DFT results

r2SCAN gives CuGeRhRu (F-43m, no. 216) a nearest-neighbour Rh–Cu distance of 2.57 Å, a nearest-neighbour Ru–Cu distance of 2.57 Å and a nearest-neighbour Ru–Ge distance of 2.57 Å.
r²SCAN+rVV10 gives K2NaTaTe4 (I-42m, no. 121) a nearest-neighbour Ta–Te distance of 2.62 Å, a nearest-neighbour Na–Te distance of 3.15 Å and a nearest-neighbour K–Te distance of 3.51 Å.
r²SCAN+U gives FeO8PaV2 (Cm, no. 8) a nearest-neighbour V–O distance of 1.62 Å, a nearest-neighbour Fe–O distance of 2.03 Å and a nearest-neighbour Pa–O distance of 2.10 Å.
r2SCAN predicts that CsGaO2 (Cmce, no. 64) has a nearest-neighbour Ga–O distance of 1.83 Å and a nearest-neighbour Cs–O distance of 3.01 Å.
r²SCAN+rVV10 gives K3SnIrCl8 (Pmn21) a nearest-neighbour Ir–Cl distance of 2.35 Å, a nearest-neighbour Sn–Cl distance of 2.39 Å and a nearest-neighbour K–Cl distance of 3.07 Å.
r2SCAN predicts that Cu2La5Pd5 (C2/m, no. 12) has a nearest-neighbour Pd–Cu distance of 2.56 Å, a shortest Pd–Pd bond length of 2.85 Å, a nearest-neighbour La–Pd distance of 2.98 Å and a nearest-neighbour La–Cu distance of 3.05 Å.
r²SCAN+rVV10 predicts that FHg (I4/mmm, no. 139) has a nearest-neighbour Hg–F distance of 2.16 Å.
r2SCAN predicts that GeLaNRh2 (Cmcm, no. 63) has a nearest-neighbour Rh–N distance of 2.01 Å, a nearest-neighbour Rh–Ge distance of 2.49 Å and a nearest-neighbour La–N distance of 2.64 Å.
r2SCAN predicts that IrLiO6Ra3 (C2/c, no. 15) has a nearest-neighbour Ir–O distance of 1.94 Å, a nearest-neighbour Li–O distance of 2.23 Å and a nearest-neighbour Ra–O distance of 2.69 Å.
r2SCAN predicts that GaMnV6 (Pm-3, no. 200) has a shortest V–V bond length of 2.30 Å, a nearest-neighbour V–Mn distance of 2.63 Å and a nearest-neighbour V–Ga distance of 2.66 Å.
r2SCAN predicts that Ga2Pd2SrY (P-3m1, no. 164) has a nearest-neighbour Pd–Ga distance of 2.57 Å, a nearest-neighbour Y–Pd distance of 3.02 Å and a nearest-neighbour Sr–Ga distance of 3.40 Å.
r2SCAN gives As2GaK2Li (Cmce, no. 64) a nearest-neighbour Ga–As distance of 2.54 Å, a nearest-neighbour Li–As distance of 2.66 Å and a nearest-neighbour K–As distance of 3.30 Å.
r²SCAN+rVV10 predicts that C13H8Cl4N2 (P-1, no. 2) has a nearest-neighbour H–N distance of 1.03 Å, a nearest-neighbour C–H distance of 1.08 Å, a nearest-neighbour C–N distance of 1.29 Å, a shortest C–C bond length of 1.38 Å and a nearest-neighbour C–Cl distance of 1.73 Å.
r2SCAN predicts that Al2Au2In (P6_3/mmc, no. 194) has a nearest-neighbour Au–Al distance of 2.56 Å and a nearest-neighbour Au–In distance of 2.85 Å.
r²SCAN+rVV10 gives Cl8H2LiPu (P-1, no. 2) a nearest-neighbour H–Cl distance of 1.30 Å, a nearest-neighbour Pu–Cl distance of 2.50 Å and a nearest-neighbour Li–Cl distance of 2.54 Å.
r²SCAN+rVV10 gives Br3IIn4 (Cmmm, no. 65) a nearest-neighbour In–Br distance of 3.24 Å and a nearest-neighbour In–I distance of 3.40 Å.
r²SCAN+rVV10 predicts that BiAuCl6 (P-1) has a nearest-neighbour Au–Cl distance of 2.29 Å and a nearest-neighbour Bi–Cl distance of 2.61 Å.
r²SCAN+rVV10 predicts that Pr2Se4Sr (I-42d, no. 122) has a nearest-neighbour Pr–Se distance of 3.00 Å and a nearest-neighbour Sr–Se distance of 3.07 Å.
r2SCAN predicts that Bi5K3O24P6 (C2/c, no. 15) has a nearest-neighbour P–O distance of 1.51 Å, a nearest-neighbour Bi–O distance of 2.18 Å and a nearest-neighbour K–O distance of 2.63 Å.
r2SCAN predicts that MnNi4Pt4 (I4/mmm, no. 139) has a nearest-neighbour Mn–Pt distance of 2.55 Å and a shortest Ni–Ni bond length of 2.60 Å.
r2SCAN predicts that VRuRh6 (P4/mmm) has a shortest Rh–Rh bond length of 2.66 Å, a nearest-neighbour V–Rh distance of 2.67 Å and a nearest-neighbour Ru–Rh distance of 2.68 Å.
r2SCAN gives Cr2Cs3H9 (P6_3/mmc, no. 194) a nearest-neighbour Cr–H distance of 1.69 Å and a nearest-neighbour Cs–H distance of 3.15 Å.
r2SCAN predicts that AsCaCo2Ge (I4mm, no. 107) has a nearest-neighbour Co–As distance of 2.32 Å, a nearest-neighbour Co–Ge distance of 2.32 Å and a nearest-neighbour Ca–As distance of 3.12 Å.
r2SCAN predicts that As3Ca2PPd4 (P-4m2, no. 115) has a nearest-neighbour Pd–As distance of 2.45 Å, a nearest-neighbour Pd–P distance of 2.46 Å and a nearest-neighbour Ca–As distance of 3.27 Å.